DFT results

Pd3Nb (Pmmn) was studied in DFT-r2SCAN, where its lattice parameter a equals 4.574 Å, its cell parameter along the b axis equals 5.499 Å, its length of lattice vector c equals 4.875 Å, its calculated density equals 11.16 g/cm^3, its avg. NN distance rNN equals 2.749 Å and its average nearest-neighbor distance around Pd (CN = 12) equals 2.790 Å.

Within DFT-r2SCAN, half-Heusler BiNiZr is found to have a lattice parameter a of 6.242 Å, a calculated density of 9.802 g/cm^3, an avg. NN distance rNN of 2.703 Å and an average nearest-neighbor distance around Ni (CN = 8) of 2.703 Å.

Within DFT-r2SCAN, ScNbSi (I4/mmm) is found to have a lattice parameter a of 3.875 Å and a length of lattice vector c of 14.77 Å.

Zr4IrGa (I422) was studied in DFT-r2SCAN, where its lattice parameter a equals 6.666 Å and its length of lattice vector c equals 5.413 Å.

Within DFT-r2SCAN, Cd substituting for Pd in pyrite-type PdN2 (Pa-3) (6.25% Cd) is found to have a lattice parameter a of 5.046 Å and a ⟨dNN⟩ (dopant site, 6-fold coordination) of 2.315 Å.

Within DFT-r2SCAN, Au14CuIn (Amm2) is found to have a lattice parameter a of 9.470 Å, a cell parameter along the b axis of 5.855 Å and a length of lattice vector c of 10.07 Å.

Re substituting for Fe in Be4FeSi (F-43m) (25% Re) was studied in DFT-r2SCAN, where its lattice parameter a equals 5.881 Å, its ⟨dNN⟩ (dopant site, 16-fold coordination) equals 2.488 Å and its change in average atomic volume equals 3.712 %.

Manganese substituting for palladium (Mn_Pd) (site 1 of 2) in D022 Pd3Ta (1 in 27) was studied in DFT-PBEsol, where its lattice parameter a equals 3.876 Å, its length of lattice vector c equals 7.935 Å, its ⟨dNN⟩ (dopant site, 12-fold coordination) equals 2.744 Å and its change in average atomic volume equals -0.204 %.